r2SCAN meta-GGA run on HfAuMn in I4mm (remark: not the ground state) finished: K_0 = 132 GPa
SG4 run on CuInSn6 in R-3 finished: formation enthalpy = -0.01 eV per atom
r2SCAN meta-GGA run on Fe3PdNi12 in P4/mmm finished: volumetric mass density = 9.184 g cm⁻³, mean NN distance = 2.470 angstrom, unit cell dimension a = 3.543 angstrom, c = 14.09 angstrom, average distance from the Pd site to its 12 nearest neighbors = 2.548 angstrom
PET-OMat-S (machine-learned potential) run on Ta2GaSi in P63/mmc finished: average volume per atom = 17.7 Å^3/atom